Simulation summary

| Formula | Space group | System | Theory | Result |
|---|---|---|---|---|
| FrSbO₃ | R3̄, no. 148 | - | SCAN+rVV10 | theoretical widest gap near the Fermi level 2.965 eV; theoretical gap between filled and empty levels 2.965 eV |
| Ir3Ge | I4/mcm | neutral Ir vacancy (13-fold site), 32-atom cell, Ir-rich | r2SCAN+D3(BJ)-ATM | defect formation energy 1.4 eV |